compound  space group  case  expt.  method  K$_0$ [GPa]
CsH (cesium hydride)  Fm$\bar{3}$m, #225  cell parameters taken from RbH  unstrained CsH (NaCl structure, Fm-3m): bulk modulus 8 GPa  PBEsol+D3(BJ)  20
Ca2NiCd3Ga4  P-4m2  -  -  MACE-MPA-0 (machine-learned potential)  46
W$_2$BaO$_6$  P$\bar{3}$1m, #162  -  -  PET-OMAD-S (machine-learned potential)  81
Ni$_5$Zn  Cmmm, #65  -  -  SevenNet-0 (machine-learned potential)  204
Ba2Cu2Cd2S5  C2/m  -  -  SevenNet-0 (machine-learned potential)  38
KNaSrCaI6  R3  -  -  MACE-MPA-0 (machine-learned potential)  14
KInCl3  R-3  -  -  LDA  23
SnGaPt$_4$Y$_4$  P4/mnc, #128  -  -  PET-OMAD-S (machine-learned potential)  104
Hg$_7$CdS$_6$Se$_2$  P3m1, #156  -  -  Stillinger-Weber (force field)  63
BeMg$_5$S$_3$Se$_3$  P3m1, #156  -  -  PET-MAD-S 1.6 (machine-learned potential)  55
Ca$_4$P$_2$HBr  R$\bar{3}$m, #166  -  -  PET-OMat-S+D3(BJ) (machine-learned potential)  34
L12 AlCu$_3$  Pm$\bar{3}$m, #221  -  -  GGA-PBEsol  150
RhTa$_5$  C2/m, #12  -  -  MACE-MPA-0 (machine-learned potential)  241
AlLa$_2$Te  R$\bar{3}$m, #166  -  -  r²SCAN  49
AlW$_6$Mo  R$\bar{3}$m, #166  -  -  EAM (force field)  253
SnHgSrBa  F$\bar{4}$3m, #216  -  -  BEEF-vdW  26
Sn6Si3C  I-4m2  -  -  PET-OMat-S (machine-learned potential)  54
TiMnIrPd  P42/mmc  -  -  r²SCAN  194
RhCoCuF$_6$  P312, #149  -  -  PET-OMat-S (machine-learned potential)  64
InAu$_2$Ag$_6$  Immm, #71  -  -  MACE-MPA-0 (machine-learned potential)  85
LuLi$_2$NaP$_2$  P$\bar{3}$m1, #164  -  -  GGA-PBEsol  42
ZnMgSe$_2$  I$\bar{4}$2d, #122  -  -  r²SCAN  57
Ni$_3$Fe$_8$Mn  Pmmm, #47  -  -  r²SCAN  178
Ni$_4$AlCo$_3$  P2/m, #10  -  -  EAM (force field)  150
C$_6$H$_2$I$_4$  P2$_1$/c, #14  -  -  rVV10  14
IrRe$_3$  Pm$\bar{3}$m, #221  cell parameters taken from Mn$_3$Ir  -  GGA-PBEsol  1045
MgCdZn2Se4  I-42m  -  -  MACE-MPA-0 (machine-learned potential)  48
PdZr  P4/nmm, #129  cell parameters taken from NbPd  -  GGA-PBEsol  216
RhTa  Pmma, #51  -  -  GGA-PBEsol  261
GaSnSiN$_3$  Cc, #9  -  -  MACE-MPA-0 (machine-learned potential)  110
SnCuZr$_6$  Pm$\bar{3}$, #200  -  -  r²SCAN  104
Zr$_2$Pt$_2$O  P4/mmm, #123  -  -  r²SCAN  193